transition-state theory on RPBE//r2SCAN+rVV10 gives the reaction Hf-O-H* + ZnEt2 → Hf-O-ZnEt* + C2H6 (next cycle's ligand exchange; following O-H* + HfCl4 → O-HfCl3* + HCl and then O-HfCl3* + H2O → O-HfCl2(OH)* + HCl and then O-HfCl2(OH)* + H2O → O-HfCl(OH)2* + HCl and then O-HfCl(OH)2* + H2O → O-Hf(OH)3* + HCl; the grafted Hf is bonded to one O and one OH of the surface) on SiO2(101) surface (α-cristobalite) bearing 4.9 OH/nm² as single silanols (1.63 nm² cell) (remark: r2SCAN+rVV10 missed its lab check on barriers) a log10 of the rate of crossing the barrier in s⁻¹ (from the gas at 1 Torr, per free site, 100 °C) of -12.7, a log10 of the rate of crossing the barrier in s⁻¹ (from the gas at 1 Torr, per free site, 200 °C) of -9.9, a log10 of the rate of crossing the barrier in s⁻¹ (from the gas at 1 Torr, per free site, 300 °C) of -8.1 and a log10 of the rate of crossing the barrier in s⁻¹ (from the gas at 1 Torr, per free site, 400 °C) of -6.7.
transition-state theory on rev-vdW-DF2//r2SCAN+rVV10 gives the reaction GeH4(g) → GeH3* + H* (dissociative adsorption; GeH3 goes to the Ge atom and H to the Si atom) at the two atoms of one dimer (bare Si and bare Ge) on H/Si(001)-(2×1), H-covered everywhere but the reaction site (2.36 nm² cell) (remark: r2SCAN+rVV10 missed its lab check on barriers) a log10 of the rate of crossing the barrier in s⁻¹ (from the gas at 1 Torr, per free site, 400 °C) of 2.0, a log10 of the rate of crossing the barrier in s⁻¹ (from the gas at 1 Torr, per free site, 600 °C) of 2.3, a log10 of the rate of crossing the barrier in s⁻¹ (from the gas at 1 Torr, per free site, 800 °C) of 2.5, a log10 of the rate of crossing the barrier in s⁻¹ (from the gas at 1 Torr, per free site, 1000 °C) of 2.7, a log10 of the rate constant of crossing the barrier in s⁻¹ (from the adsorbed state, 400 °C) of 9.3 and a log10 of the rate constant of crossing the barrier in s⁻¹ (from the adsorbed state, 600 °C) of 9.9.
transition-state theory on HSE06-D3(BJ)//r2SCAN+rVV10 with a CCSD(T) cluster correction predicts that the reaction O-H* + BCl3 → O-BCl2* + HCl (first ligand exchange) on Si(100)-(2×1) fully terminated by H–Si–Si–OH dimers, all oriented the same way along the row (1.18 nm² cell) (remark: r2SCAN+rVV10 missed its lab check on barriers) has a log10 of the rate of crossing the barrier in s⁻¹ (from the gas at 1 Torr, per free site, 200 °C) of 0.3, a log10 of the rate of crossing the barrier in s⁻¹ (from the gas at 1 Torr, per free site, 300 °C) of 0.4, a log10 of the rate of crossing the barrier in s⁻¹ (from the gas at 1 Torr, per free site, 400 °C) of 0.5, a log10 of the rate constant of crossing the barrier in s⁻¹ (from the adsorbed state, 100 °C) of -1.4, a log10 of the rate constant of crossing the barrier in s⁻¹ (from the adsorbed state, 200 °C) of 1.7 and a log10 of the rate constant of crossing the barrier in s⁻¹ (from the adsorbed state, 300 °C) of 3.7.
transition-state theory on rev-vdW-DF2//r2SCAN+rVV10 predicts that the etch step (*N)2SiF2 + H2O(g) → (*N)SiF2(OH) + *NH (H2O breaking the Si-N back bond; once the site has reacted with 1 HF) on amorphous Si3N4 functionalized with NH2 (4.3/nm²) and NH (4.3/nm²) (at the Si that starts bonded to F at 1.59, F at 1.60, N at 1.72 and N at 1.73 Å, whose 1.72 Å bond breaks, 1.16 nm² cell) (remark: r2SCAN+rVV10 missed its lab check on barriers; its edge-sharing tetrahedra may be unusually reactive; one patch of a glass that a learned potential made; one site of one small amorphous model; the surface is metastable, as it has a lower form) has a log10 of the rate of crossing the barrier in s⁻¹ (from the gas at 1 Torr, per free site, 25 °C) of -14.5, a log10 of the rate of crossing the barrier in s⁻¹ (from the gas at 1 Torr, per free site, 250 °C) of -7.5, a log10 of the rate of crossing the barrier in s⁻¹ (from the gas at 1 Torr, per free site, 600 °C) of -3.6, a log10 of the rate constant of crossing the barrier in s⁻¹ (from the adsorbed state, 25 °C) of -13.4, a log10 of the rate constant of crossing the barrier in s⁻¹ (from the adsorbed state, 250 °C) of -2.5 and a log10 of the rate constant of crossing the barrier in s⁻¹ (from the adsorbed state, 600 °C) of 3.3.
transition-state theory on r2SCAN+rVV10 gives the reaction SiCl4(g) → SiCl3* + Cl* (dissociative adsorption) at two neighbouring top atoms (bare C and bare C) on otherwise H-covered 4H-SiC(000-1) (0.98 nm² cell) (remark: this method missed its lab check on barriers; a spin crossing wasn't calculated) a log10 of the rate of crossing the barrier in s⁻¹ (from the gas at 1 Torr, per free site, 1100 °C) of -0.8, a log10 of the rate of crossing the barrier in s⁻¹ (from the gas at 1 Torr, per free site, 1350 °C) of -0.2, a log10 of the rate of crossing the barrier in s⁻¹ (from the gas at 1 Torr, per free site, 1600 °C) of 0.2 and a log10 of the rate constant of crossing the barrier in s⁻¹ (from the adsorbed state, 1100 °C) of 8.3.
transition-state theory on rev-vdW-DF2//r2SCAN+rVV10 predicts that the reaction Si2H6(g) → Si2H5* + H* (dissociative adsorption) at the two atoms of one dimer (bare Ge and bare Ge) on Cl/Ge(001)-(2×1), Cl-covered everywhere but the reaction site (2.56 nm² cell) (remark: r2SCAN+rVV10 missed its lab check on barriers) has a log10 of the rate of crossing the barrier in s⁻¹ (from the gas at 1 Torr, per free site, 300 °C) of 1.1, a log10 of the rate of crossing the barrier in s⁻¹ (from the gas at 1 Torr, per free site, 400 °C) of 1.2, a log10 of the rate of crossing the barrier in s⁻¹ (from the gas at 1 Torr, per free site, 500 °C) of 1.3, a log10 of the rate constant of crossing the barrier in s⁻¹ (from the adsorbed state, 300 °C) of 5.6, a log10 of the rate constant of crossing the barrier in s⁻¹ (from the adsorbed state, 400 °C) of 6.7 and a log10 of the rate constant of crossing the barrier in s⁻¹ (from the adsorbed state, 500 °C) of 7.5.